First-principles data

## Zr2Mn3Ni (P63/mmc)
r²SCAN results
ρ: 6.96 g/cm^3
formation energy with respect to competing phases: 7 meV/atom
atomisation energy per atom: 4.53 eV per atom
total DOS at the Fermi energy: 0.79 per eV per atom

## Ho2CrO2S4 (#11)
r²SCAN+rVV10 results
remark: 4f moments left out; the magnetic order is undecided
site magnetic moment (max.): 2.87 μB
J_s: 0.21 T
energetic preference for ferromagnetism over the lowest-lying alternative ordering: 0.0 meV per magnetic atom